BaPdIn2 (No. 63) by optPBE-vdW -> volume per atom 29.1 A^3/atom
CdIn2S2Se2 (No. 5) by DFT-PBEsol -> mh* (harmonic average over directions) 0.273 m0
NiAu (No. 129), under 6 GPa by EAM (force field) (remark: without LO-TO splitting) -> maximum zone-center phonon frequency (no LO-TO splitting) 238 cm^-1
Cr2Pt3 (I4/mmm) by DFT-HSE06 (remark: doubtful: it relaxed to a cell whose proportions differ from the given one's by over 8%) -> total magnetic moment per atom 1.49 Bohr magnetons per atom
CaAuZn2Si (No. 107) by DFT-r2SCAN -> average DOS within approximately ±0.2 eV of the Fermi level 0.289 states/eV per atom
ordered Al0.25Ga0.75P (No. 156), +1.8% [0001]/[1-100] shear strain by DFT-PBEsol -> strain energy Es 0.822 meV atom⁻¹, shear stress 0.724 GPa
GaAlSeS (No. 156), -1% biaxial strain parallel to (0001) by PET-OMAD-S+D3(BJ) (machine-learned potential) -> volume per atom 21.2 A^3/atom
Hf4AgCu (No. 123) by DFT-HSE06 -> average DOS within approximately ±0.2 eV of the Fermi level 0.373 states/eV per atom
Mg2Zn3CdS2Se4 (No. 1), -3% biaxial strain parallel to (100) by PBEsol+U -> calculated minimum direct band gap 1.818 eV
RbAlSiO4 (No. 82) by revTPSS -> calculated bandgap 4.85 eV
NbPdS2 (No. 166) by DFT-PBEsol -> c13 84.95 GPa, c33 462.3 GPa, c44 25.26 GPa, directionally averaged bare plasma frequency 3.483 eV, free-carrier plasma energy in the ab plane 3.996 eV, bulk resistivity × MFP, directional mean 23.08 10⁻¹⁶ Ω m²
delafossite PtCoO2 by vdW-DF-C09 (remark: without LO-TO splitting) -> maximum zone-center phonon frequency (no LO-TO splitting) 706 cm^-1; vs measured: highest zone-centre phonon 728 cm⁻¹ (delafossite, A1g, highest of Raman-active modes only, Raman scattering)
germanium selenide (No. 2) by rVV10 -> unit-cell edge length a 4.318 Å, unit cell dimension b 5.178 Å, c 6.225 Å, theoretical density 4.411 g/cm^3, mean nearest-neighbour (NN) spacing 2.441 Å, average distance from Ge to its 4 nearest neighbors 2.517 Å; vs measured: GeSe (Pnma): density 5.6 g/cm³
NaIrS2 (P-3m1) by DFT-PBEsol -> ΘD (elastic) 315.8 K
In2GaP3 (No. 119), -1.5% biaxial strain parallel to (001) by DFT (LDA) -> volume per atom 22.7 A^3/atom
BaMgHg2Al2 (No. 164) by DFT-r2SCAN -> lowest optical phonon frequency at Γ (imaginary shown as negative) 35.19 cm^-1
Zr4BN3 (No. 221) by DFT-PBEsol -> room-temperature resistivity 20.8 uOhm cm
Pb3HgS2Te2 (No. 156), lattice fixed to that of Cd3HgS2Te2 by DFT-HSE06 -> calculated bandgap 0.59 eV
SrW2O6 (No. 12), -1.5% biaxial strain parallel to (001) by DFT-HSE06 -> calculated minimum direct band gap 2.592 eV, strain energy Es 6.102 meV atom⁻¹, average in-plane stress (tensile positive) -4.753 GPa
Ag3SO4F (No. 215), under 4 GPa by DFT-r2SCAN (remark: without LO-TO splitting) -> maximum zone-center phonon frequency (no LO-TO splitting) 1076 cm^-1
In2Ga2As3Sb (No. 156), +1% equibiaxial strain in (0001), other strain components zero by PET-OMat-S (machine-learned potential) -> lowest optical phonon frequency at Γ (imaginary shown as negative) 31.64 cm^-1
Al2Ga2P2NSb (No. 25) by DFT-PBEsol -> volume per atom 18.8 A^3/atom
In2BiSbSe4 (No. 10) by PET-OMAD-S (machine-learned potential) -> volume per atom 26.8 A^3/atom
Zn2Sb2O7 (No. 15), lattice fixed to that of Zn2V2O7 by DFT-HSE06 -> calculated minimum direct band gap 2.665 eV